Calculated properties

Task: estimate the r²SCAN+rVV10 result for a (11-20)-oriented surface of rhombohedral K1 Nb1 Se2 [R3m].
Answer: surface energy σ 0.6 J/m^2

Task: estimate the r²SCAN result for the (100) surface of B37N35 [P1].
Answer: surface energy σ 1.4 J/m^2

Task: estimate the r²SCAN result for a (1-11)-oriented surface of triclinic Cu5 Ga1 Se8 Si2 [P1] (remark: may be polar).
Answer: surface energy σ 0.4 J/m^2

Task: estimate the r²SCAN+rVV10 result for a (10-14)-oriented surface of rhombohedral ordered AcSb0.5As0.5 [R-3m].
Answer: surface energy σ 0.7 J/m^2

Task: estimate the r²SCAN result for a (30-31)-oriented surface of hexagonal Al9 Co2 La1 [P6/mmm] (treated as non-magnetic).
Answer: surface energy σ 1.4 J/m^2

Q: What does r²SCAN give for a (11-20)-oriented surface of rhombohedral As1 La3 Se3 [R3c] (remark: may be polar)?
A: The surface energy σ is 0.9 J/m^2.

Q: What does r²SCAN+rVV10 give for a (0001)-oriented surface of rhombohedral Fr1 Nb3 O6 [R-3]?
A: The surface energy σ is 0.4 J/m^2.

Q: What does r²SCAN give for the (331) surface of SmPt4In [F-43m]?
A: The surface energy σ is 1.4 J/m^2.

Task: estimate the r²SCAN+rVV10 result for a (11-22)-oriented surface of hexagonal C1 Nb3 Si3 W2 [P63/mcm].
Answer: surface energy σ 2.6 J/m^2

Task: estimate the r²SCAN+rVV10 result for the (21-31) surface of Na3(OH)Te [R3m] (remark: may be polar).
Answer: surface energy σ 0.5 J/m^2

Q: What does r²SCAN give for a (131)-oriented surface of orthorhombic La1 O4 Sc2 [Cmcm]?
A: The surface energy σ is 1.1 J/m^2.

Q: What does r²SCAN+rVV10 give for a (103)-oriented surface of tetragonal Ba1 Ca2 O7 Ru2 [P42/mnm]?
A: The surface energy σ is 1.4 J/m^2.

Q: What does r²SCAN give for a (100)-oriented surface of cubic B1 Na1 Pd6 Y1 [F-43m]?
A: The surface energy σ is 1.5 J/m^2.

Task: estimate the r²SCAN result for a (110)-oriented surface of orthorhombic In1 Ir2 La1 N1 [Cmcm].
Answer: surface energy σ 1.2 J/m^2

Task: estimate the r²SCAN+rVV10 result for the (112) surface of AgCuZnSnTe4 [I-4].
Answer: surface energy σ 0.5 J/m^2

Task: estimate the r²SCAN result for a (101)-oriented surface of tetragonal Mo1 O5 Th2 [I4/m].
Answer: surface energy σ 1.5 J/m^2

Q: What does r²SCAN+U+rVV10 give for the (100) surface of Ni(NO3)2 [Pa-3]?
A: The surface energy σ is 0.5 J/m^2.

Task: estimate the r²SCAN result for a (010)-oriented surface of orthorhombic Al1 B4 Fe4 [Immm].
Answer: surface energy σ 2.3 J/m^2

Q: What does r²SCAN give for a (110)-oriented surface of orthorhombic As1 O6 Pr3 [Cmc21] (remark: perhaps lowered by a distortion)?
A: The surface energy σ is 0.9 J/m^2.

Task: estimate the r²SCAN+rVV10 result for a (11-26)-oriented surface of rhombohedral As1 B1 [R-3m].
Answer: surface energy σ 1.5 J/m^2

Q: What does r²SCAN give for a (010)-oriented surface of orthorhombic Cu2 Rb1 S2 Se2 V1 [Ama2]?
A: The surface energy σ is 0.1 J/m^2.

Q: What does r²SCAN give for a (100)-oriented surface of monoclinic Mg1 O6 Sr1 Ta1 Y1 [Pc]?
A: The surface energy σ is 1.5 J/m^2.

Task: estimate the r²SCAN+rVV10 result for a (10-1)-oriented surface of triclinic Ag1 Cs1 Te1 [P-1].
Answer: surface energy σ 0.3 J/m^2

Q: What does r²SCAN give for the (20-21) surface of Co3GeSi2 [P6/mmm] (no spin)?
A: The surface energy σ is 2.1 J/m^2.